Computed values

| Crystal | Symmetry | Case | Functional | Remark | Net spin moment of the cell [μB] | Largest spin moment on one atom [μB] |
|---|---|---|---|---|---|---|
| Al$_{3}$Ga$_{4}$N$_{8}$Sc | No. 8 | neutral V$_{\mathrm{Al}}$ defect (site 1 of 3), supercell size: 32 atoms | r²SCAN+D3(BJ) | doubtful: the cell, or its vacuum, may be too small for this result | 1 | 0.310 |